DFT results

Mn$_{3}$Se$_{2}$S$_{4}$ in Pbca, #61 | r²SCAN | elastic shear modulus: 36 GPa | elastic modulus: 90 GPa
Cu2BeSnS4 in I-42m | HSE | calculated E$_{g}$: 1.29 eV